Calculated properties

crystal; method; result; measured
I41/amd ThCl4(101) on Fd-3m Ge(111); r2SCAN+rVV10 with HSE06 band edges; "valence band offset of ThCl4 with respect to Ge -3.78 eV; conduction band offset of ThCl4 with respect to Ge 0.623 eV"; -
MgF2(101)/Ca2GeO4(100) interface; r2SCAN+rVV10 with HSE06 band edges; "valence band offset of MgF2 with respect to Ca2GeO4 -2.91 eV; conduction band offset of MgF2 with respect to Ca2GeO4 1.27 eV"; -
InVO4(010)/Y2GeO5(20-1) interface; r2SCAN+rVV10 with HSE06 band edges; "valence band offset of InVO4 with respect to Y2GeO5 -1.06 eV; conduction band offset of InVO4 with respect to Y2GeO5 -2.27 eV"; -
Ba3As14(010)/InP(110) interface; r2SCAN+rVV10 with HSE06 band edges; "valence band offset of Ba3As14 with respect to InP -0.398 eV; conduction band offset of Ba3As14 with respect to InP -0.0215 eV"; -
MgAs4(100)/HfS2(0001) interface; r2SCAN+rVV10 with HSE06 band edges; "valence band offset of MgAs4 with respect to HfS2 1.15 eV; conduction band offset of MgAs4 with respect to HfS2 0.711 eV"; -
CuInS2(110)/Ge(110) interface; r2SCAN+rVV10 with HSE06 band edges; "valence band offset of CuInS2 with respect to Ge -1.04 eV; conduction band offset of CuInS2 with respect to Ge -0.522 eV"; -
AgInS2(110)/Rb2Se(110) interface; r2SCAN+rVV10 with HSE06 band edges; "valence band offset of AgInS2 with respect to Rb2Se 0.0598 eV; conduction band offset of AgInS2 with respect to Rb2Se -1.12 eV"; -
Si2N2O(010)/hexagonal BN(0001) interface; r2SCAN+rVV10 with HSE06 band edges; "valence band offset of Si2N2O with respect to BN -0.839 eV; conduction band offset of Si2N2O with respect to BN 0.295 eV"; -
LaGaO3(001)/SrTiO3(110) interface, coincidence cell 2; r2SCAN+rVV10 with HSE06 band edges; "valence band offset of LaGaO3 with respect to SrTiO3 -0.119 eV; conduction band offset of LaGaO3 with respect to SrTiO3 2.05 eV"; -
MgO(100)/Sr2NI(0001) interface; r2SCAN+rVV10 with HSE06 band edges; "valence band offset of MgO with respect to Sr2NI -0.0587 eV; conduction band offset of MgO with respect to Sr2NI 3.83 eV"; -
Pmn21 Cu2MgSiS4(010) on Pnma Ca2Si(001); r2SCAN+rVV10 with HSE06 band edges; "valence band offset of Cu2MgSiS4 with respect to Ca2Si -1.63 eV; conduction band offset of Cu2MgSiS4 with respect to Ca2Si 0.804 eV"; -
TiO2(112) [I41/amd]/ZnO(11-20) interface; r2SCAN+rVV10 with HSE06 band edges; "valence band offset of TiO2 with respect to ZnO -0.350 eV; conduction band offset of TiO2 with respect to ZnO 0.721 eV"; the interface of TiO2 with ZnO: valence band offset = 0.57 eV (ZnO's edge is the higher, TiO2 is anatase), conduction band offset = 0.1 eV (ZnO's edge is the higher, nanostructure, ZnO nanosheets on rutile TiO2 nanowires, XPS and optical gaps)